First-principles data

1. short-circuited TiN(111)/Al₀.₆₇Sc₀.₃₃N(0001)/TiN(111) capacitor with a wurtzite film and Ti-terminated electrodes, 8 cation planes thick, ordered alloy with zigzag chains of the rarer cation, rock-salt TiN strained to fit the film, abrupt single-domain model, with 1/3 H added for each outermost cation at its top interface, polarized away from the top interface, planes counted from the interface that the polarization points away from: r2SCAN+rVV10 (remark: not checked against measurements; the electrode is strained by up to 5.6%) density of states at the Fermi level in cation plane 7 0.0064 per eV per cation, density of states at the Fermi level in cation plane 8 0.020 per eV per cation
2. a shorted capacitor of polar (Pca21) Hf0.5Zr0.5O2 (001) between Ti-ended TiN(111) electrodes, 8 cation planes thick, ordered alloy, rock-salt TiN strained to fit the film, abrupt single-domain model, polarization counted from cubic fluorite, polarized from bottom to top, with one added O atom between cation planes 3 and 4 from the bottom, one per 79 Å², neutral cell, planes counted from the interface that the polarization points away from: r2SCAN+rVV10 (remark: not checked against measurements; the film became distorted at an interface) density of states at the Fermi level in cation plane 7 0.032 per eV per cation, density of states at the Fermi level in cation plane 8 0.27 per eV per cation